Calculated properties

When antiperovskite Co3SnC (Pm-3m) is calculated with DFT (r2SCAN), the percentage of the positive CTE contribution offset by negative-Grüneisen modes at room temperature (r2SCAN) is 0.00 %, the mean linear thermal expansion coefficient at room temperature within the full quasi-harmonic approximation (r2SCAN) is 11.0 ×10⁻⁶ K⁻¹ and the r2SCAN estimate of the isochoric thermal pressure slope dP_th/dT at high T is 7.49 MPa/K.

We ran DFT (r2SCAN) on MgBeO₂ (I4̄2d) and found that its percentage of the positive CTE contribution offset by negative-Grüneisen modes at room temperature (r2SCAN) is 14 % and its mean linear thermal expansion coefficient at room temperature within the full quasi-harmonic approximation (r2SCAN) is 4.9 ×10⁻⁶ K⁻¹.

When TmB₂C (R3̄m) is calculated with DFT (r2SCAN), the percentage of the positive CTE contribution offset by negative-Grüneisen modes at room temperature (r2SCAN) is 0.00 % and the mean linear thermal expansion coefficient at room temperature within the full quasi-harmonic approximation (r2SCAN) is 7.3 ×10⁻⁶ K⁻¹.

When MgZrO3 (R3c) is calculated with DFT (r2SCAN), the percentage of the positive CTE contribution offset by negative-Grüneisen modes at room temperature (r2SCAN) is 1 % and the mean linear thermal expansion coefficient at room temperature within the full quasi-harmonic approximation (r2SCAN) is 8.1 ×10⁻⁶ K⁻¹.

When KLiTlFeF₆ (F4̄3m) is calculated with DFT (r2SCAN), the percentage of the positive CTE contribution offset by negative-Grüneisen modes at room temperature (r2SCAN) is 0.00 %.

We ran DFT (r2SCAN) on Ca5Ga6O14 (Cmc21) and found that its percentage of the positive CTE contribution offset by negative-Grüneisen modes at room temperature (r2SCAN) is 3 % and its mean linear thermal expansion coefficient at room temperature within the full quasi-harmonic approximation (r2SCAN) is 6.7 ×10⁻⁶ K⁻¹.

We ran DFT (r2SCAN) on Sc₃Al₅O₁₂ (Ia3̄d) and found that its percentage of the positive CTE contribution offset by negative-Grüneisen modes at room temperature (r2SCAN) is 0.00 % and its mean linear thermal expansion coefficient at room temperature within the full quasi-harmonic approximation (r2SCAN) is 8.7 ×10⁻⁶ K⁻¹.

We ran DFT (r2SCAN) on ZrTaSiBO₈ (I4̄m2) and found that its percentage of the positive CTE contribution offset by negative-Grüneisen modes at room temperature (r2SCAN) is 11 % and its mean linear thermal expansion coefficient at room temperature within the full quasi-harmonic approximation (r2SCAN) is 3.4 ×10⁻⁶ K⁻¹.

We ran DFT (r2SCAN) on Na₁.₅Li₁.₅FeF₆ fluoride garnet and found that its percentage of the positive CTE contribution offset by negative-Grüneisen modes at room temperature (r2SCAN) is 0.00 %.

We ran DFT (r2SCAN) on Pt2HfO6 (Pmn21) and found that its percentage of the positive CTE contribution offset by negative-Grüneisen modes at room temperature (r2SCAN) is 14 % and its mean linear thermal expansion coefficient at room temperature within the full quasi-harmonic approximation (r2SCAN) is 3.7 ×10⁻⁶ K⁻¹.

When BeSiO₃ (Ibam) is calculated with DFT (r2SCAN), the percentage of the positive CTE contribution offset by negative-Grüneisen modes at room temperature (r2SCAN) is 9 % and the mean linear thermal expansion coefficient at room temperature within the full quasi-harmonic approximation (r2SCAN) is 3.6 ×10⁻⁶ K⁻¹.

We ran DFT (r2SCAN) on CaIr₆Si₄ (P6̄m2) and found that its percentage of the positive CTE contribution offset by negative-Grüneisen modes at room temperature (r2SCAN) is 0.00 % and its mean linear thermal expansion coefficient at room temperature within the full quasi-harmonic approximation (r2SCAN) is 7.2 ×10⁻⁶ K⁻¹.

When KNa₄Ca₄(AsO₄)₄F (P1) is calculated with DFT (r2SCAN), the percentage of the positive CTE contribution offset by negative-Grüneisen modes at room temperature (r2SCAN) is 1 %, the mean linear thermal expansion coefficient at room temperature within the full quasi-harmonic approximation (r2SCAN) is 19.2 ×10⁻⁶ K⁻¹ and the abs(mean αL − 17 × 10⁻⁶/K) at room temperature (r²SCAN) is 0.3 ×10⁻⁶ K⁻¹.

When YThB5 (Pnma) is calculated with DFT (r2SCAN), the percentage of the positive CTE contribution offset by negative-Grüneisen modes at room temperature (r2SCAN) is 0.00 %, the mean linear thermal expansion coefficient at room temperature within the full quasi-harmonic approximation (r2SCAN) is 5.9 ×10⁻⁶ K⁻¹ and the isochoric thermal pressure coefficient γV over the range 300 to 1000 K from r²SCAN is 3.07 MPa/K.

We ran DFT (r2SCAN) on Cd₄BeS₅ (I4̄) and found that its percentage of the positive CTE contribution offset by negative-Grüneisen modes at room temperature (r2SCAN) is 25 %, its mean linear thermal expansion coefficient at room temperature within the full quasi-harmonic approximation (r2SCAN) is 5.8 ×10⁻⁶ K⁻¹ and its abs(mean αL − 17 × 10⁻⁶/K) at room temperature (r²SCAN) is 11.4 ×10⁻⁶ K⁻¹.

We ran DFT (r2SCAN) on CaPt₃O₆ (Cmmm) and found that its percentage of the positive CTE contribution offset by negative-Grüneisen modes at room temperature (r2SCAN) is 1 %, its minimum eigenvalue of the thermal expansion tensor at room temperature calculated with r2SCAN is 4.9 ×10⁻⁶ K⁻¹ and its maximum coefficient of linear thermal expansion in any direction at room temperature (r2SCAN) is 5.6 ×10⁻⁶ K⁻¹.

We ran DFT (r2SCAN) on Nb2Ni (Fmmm) and found that its percentage of the positive CTE contribution offset by negative-Grüneisen modes at room temperature (r2SCAN) is 0.00 %, its mean linear thermal expansion coefficient at room temperature within the full quasi-harmonic approximation (r2SCAN) is 8.9 ×10⁻⁶ K⁻¹ and its CTE-mismatch stress per kelvin on a Si substrate (r2SCAN CTE) is 1.57 MPa/K.

We ran DFT (r2SCAN) on ordered Hf₀.₇₅Zr₀.₂₅O₂ (I4̄2m) and found that its percentage of the positive CTE contribution offset by negative-Grüneisen modes at room temperature (r2SCAN) is 0.00 %.

We ran DFT (r2SCAN) on Ti5B6 (Cmmm) and found that its percentage of the positive CTE contribution offset by negative-Grüneisen modes at room temperature (r2SCAN) is 0.00 % and its mean linear thermal expansion coefficient at room temperature within the full quasi-harmonic approximation (r2SCAN) is 5.9 ×10⁻⁶ K⁻¹.

We ran DFT (r2SCAN) on Na₅Tb₄Si₄O₁₆F (I4̄) and found that its percentage of the positive CTE contribution offset by negative-Grüneisen modes at room temperature (r2SCAN) is 1 %, its mean linear thermal expansion coefficient at room temperature within the full quasi-harmonic approximation (r2SCAN) is 10.7 ×10⁻⁶ K⁻¹ and its abs(mean αL − 17 × 10⁻⁶/K) at room temperature (r²SCAN) is 6.9 ×10⁻⁶ K⁻¹.

We ran DFT (r2SCAN) on TbMgB₅O₁₀ (P2₁/c) and found that its percentage of the positive CTE contribution offset by negative-Grüneisen modes at room temperature (r2SCAN) is 0.00 %, its mean linear thermal expansion coefficient at room temperature within the full quasi-harmonic approximation (r2SCAN) is 5.3 ×10⁻⁶ K⁻¹, its maximum coefficient of linear thermal expansion in any direction at room temperature (r2SCAN) is 6.2 ×10⁻⁶ K⁻¹, its minimum eigenvalue of the thermal expansion tensor at room temperature calculated with r2SCAN is 4.0 ×10⁻⁶ K⁻¹ and its thermal expansion coefficient along the axis of lowest expansion at room temperature calculated with r2SCAN is 4.0 ×10⁻⁶ K⁻¹.

When BeGaBO4 (I212121) is calculated with DFT (r2SCAN), the percentage of the positive CTE contribution offset by negative-Grüneisen modes at room temperature (r2SCAN) is 15 % and the mean linear thermal expansion coefficient at room temperature within the full quasi-harmonic approximation (r2SCAN) is 3.3 ×10⁻⁶ K⁻¹.

When zinc-blende GeSi (F-43m) is calculated with DFT (r2SCAN), the percentage of the positive CTE contribution offset by negative-Grüneisen modes at room temperature (r2SCAN) is 11 %, the mean linear thermal expansion coefficient at room temperature within the full quasi-harmonic approximation (r2SCAN) is 4.6 ×10⁻⁶ K⁻¹ and the r2SCAN thermal pressure coefficient in the high-temperature limit is 1.32 MPa/K.

We ran DFT (r2SCAN) on LaMoBO₆ (P2₁) and found that its percentage of the positive CTE contribution offset by negative-Grüneisen modes at room temperature (r2SCAN) is 6 % and its mean linear thermal expansion coefficient at room temperature within the full quasi-harmonic approximation (r2SCAN) is 7.9 ×10⁻⁶ K⁻¹.